DFT results

Formula & Symmetry & System & Functional & Remark & Result \\
\hline
the reaction Al(CH3)(Cp)* → Al(CH3)* + (Cp)* on Al/Ir-terminated IrAl(110) & - & - & rev-vdW-DF2 & this method missed its lab check & activation energy from the adsorbed reactant 0.42 eV \\
gas-phase reaction IrF4 → IrF3 + F & - & - & a collision-limit estimate on ωB97M(2)//PBE0-D3(BJ) & not checked against measurements & log10 of the upper-bound first-order rate constant (s⁻¹) in the high-pressure limit at 200 °C -23.7; log10 of the upper-bound first-order rate constant (s⁻¹) in the high-pressure limit at 300 °C -16.5; log10 of the upper-bound first-order rate constant (s⁻¹) in the high-pressure limit at 400 °C -11.4 \\
ZnO & - & Ni–vacancy complex (NiZn–VZn), at the lowest point of the migration energy curve & PBEsol & a rival form or path lies close; the supercell may bias an open shell's anisotropy; not checked against measurements & P_min (q = -2, EF at VBM), lowest principal value of the elastic dipole tensor Pij (P > 0 for expansion) -1.6 eV; intermediate principal component of the defect elastic dipole in charge state -2, Fermi energy at the valence-band maximum, positive for a defect that expands the host -1.3 eV; largest principal elastic dipole component, q = -2, Fermi level referenced to and set at the VBM (positive sign for lattice dilation) 0.9 eV \\
polar orthorhombic (Pca21) Hf0.5Zr0.5O2 with V on 12.5% of the cation sites and compensating vacancies on 3.12% of the cation sites & - & stress-free, one quasi-random Zr14Hf13V4O64 cell & HSE06 & not checked against measurements; the polar phase is strongly distorted & cell length a 5.385 Å; lattice constant b 4.991 Å; unit-cell dimension along the c axis 5.084 Å \\
pristine W(110) & - & reaction MoCl5 → MoCl4* + Cl* at a full inhibitor layer of tris(dimethylamino)(methyl)silane (bound by SiMe(NMe2)3 → SiC5H15N2* + C2H6N*; 1.3 per nm²), lateral cell area 1.48 nm², under 10 Pa of gas & transition-state theory on rev-vdW-DF2//r²SCAN+rVV10 & not checked against measurements; the inhibitors move aside, over an unknown barrier; the product can fall back, so it assumes a further step that takes 1 s; with estimated vibrations & log10(net TOF / s⁻¹) at 250 °C, without competing reactions -1.2; log10(net TOF / s⁻¹) at 400 °C, without competing reactions -0.7; log10(net TOF / s⁻¹) at 550 °C, without competing reactions -0.4 \\
amorphous SiO2 with an areal OH density of 4.1 groups/nm² & - & reaction O-SiHMe(OEt)* + H2O → O-SiHMe(OH)* + EtOH (co-reactant's ligand exchange; following O-H* + SiHMe(OEt)2 → O-SiHMe(OEt)* + EtOH; the grafted Si is bonded to one O of the surface), 1.45 nm² simulation cell & r²SCAN+rVV10 & one patch of a glass that a learned potential made & lower bound on the imaginary mode frequency at the first-order saddle point 332 1/cm \\
cubic Y2O3 & Ia-3, no. 206 & Y vacancy (VY), ground-state configuration in each charge state & HSE06 & not checked against measurements & hydrostatic strain-induced shift in formation energy for charge state q = -3 at ΔV/V = -1.5%, with EF at the valence band maximum 194 meV; hydrostatic strain-induced shift in formation energy for charge state q = -3 at ΔV/V = +1.5%, with EF at the valence band maximum -203 meV; formation energy relative to the unstrained crystal at -2% biaxial strain in the (001) plane, most stable orientation, defect charge -3, Fermi energy at the valence band edge 108 meV; formation energy relative to the unstrained crystal at +2% biaxial strain in the (001) plane, most stable orientation, defect charge -3, Fermi energy at the valence band edge -495 meV; strain-induced shift in formation energy for the lowest-energy defect orientation, uniaxial stress along [110], -1% strain, q = -3, EF = E_VBM -12 meV; strain-induced shift in formation energy for the lowest-energy defect orientation, uniaxial stress along [110], +1% strain, q = -3, EF = E_VBM -127 meV \\
gaseous butylamine (BuNH2) & - & C atom (bonded to 2 H and 2 C; C-C 1.52 to 1.53 Å), isolated-molecule calculation & HSE06 ΔSCF on r²SCAN+rVV10 geometries & - & binding energy Eb of the carbon 1s level with respect to the vacuum level on a scale anchored to one measured peak 290.42 eV; C 1s core-level shift with respect to C bound to 4 H atoms in gaseous CH4 -0.42 eV \\
a-Al2O3 slab with 7.2 surface OH per nm² & - & Mo(CO)6 adsorbed on a full inhibitor layer of HCOOH (bound by HCOOH + OH* → CHO2* + H2O; 4.5 per nm²), less one molecule per cell,, lateral cell area 1.11 nm², under 10 Pa of gas & transition-state theory on ωB97M-V//r²SCAN+rVV10 & not checked against measurements; one patch of a glass that a learned potential made; the slab has a lower form; with estimated vibrations & log10 of the equilibrium fractional coverage by the intact molecule at 250 °C, ignoring reactions -6.2 \\
N substituting for one Si atom at a depth of 4.5 Å in Mo/Si-terminated tetragonal MoSi2(110) & - & optimized geometry has N off its nominal site & BEEF-vdW on rescaled rev-vdW-DF2 geometries & the same calculation in rev-vdW-DF2 missed its lab check on pure metals & substitutional incorporation energy (N source: gaseous NH3 minus 3/2 H2, Si sink: crystalline Si) 4.14 eV \\
the reaction Cu(iPr-amd)* → Cu(CH3CH(CH2)NC(CH3)NCH(CH3)CH3)* + H* on Al-terminated θ-CuAl2(001) precovered with 15.9 Al per nm² & - & 1.83 nm² cell, iPr-amd: N,N'-diisopropylacetamidinate & harmonic transition-state theory on RPBE//rev-vdW-DF2 & may be too fast, as any rise to the separated fragments isn't counted & base-10 logarithm of the forward reaction rate constant in s⁻¹ at 200 °C -7.9; base-10 logarithm of the forward reaction rate constant in s⁻¹ at 300 °C -4.3; base-10 logarithm of the forward reaction rate constant in s⁻¹ at 400 °C -1.8; log10 of the reactive sticking coefficient at 300 °C 0.0 \\
aqueous cleavage of the Ge-Si bond of Ge(OSiH3)2(SiH3)-SiH3 (a cluster model of SiGe under its native oxide) by HF & - & 3 additional explicit water molecules, 1 M etchant, associative mechanism & PBE0-D3(BJ)/SMD//B3LYP-D4 & this method missed its lab check; in ωB97M-V/SMD it lies below a neighboring minimum, so is no barrier from that side & ΔG_TS1 vs. isolated reactants (Ge–F bond making plus 2 H transfers, T = 25 °C) 42.8 kJ/mol \\